Simulation summary

Compound & Symmetry & Theory & Electronic density of states near the Fermi level (within about 0.4 eV) [states/eV per atom] \\
\hline
Cu$_{3}$O & P$\bar{3}$1m & BEEF-vdW & 0.282 \\